Calculated properties

Calculations on Pd6CuSb2 [C2/m] with r2SCAN meta-GGA yield a mean Bader atomic volume of palladium of 16.1 Å³, a mean Bader atomic volume of copper of 11.6 Å³ and a mean Bader atomic volume of antimony of 17.2 Å³.
With r2SCAN meta-GGA, we obtain for AlF8Hg2Na [C2/m] a 5d orbital population per Hg atom (occupied states) of 9.9, a band center ε_5d − E_VBM of occupied Hg states of -3.63 eV, a 3p orbital population per Al atom (occupied states) of 0.5, a band center ε_3p − E_VBM of occupied Al states of -3.67 eV, a 2p orbital population per F atom (occupied states) of 5.7 and a band center ε_2p − E_VBM of occupied F states of -2.46 eV.
Calculations on NaNpO3 [Cc] with r2SCAN+U yield a magnetic moment of 0.40 Bohr magnetons per atom.
Calculations on Pd5S2 [C2/c] with r2SCAN meta-GGA yield an ε_1 at 633 nm of -2.4 and an optical dielectric constant (imaginary part, 633 nm) of 12.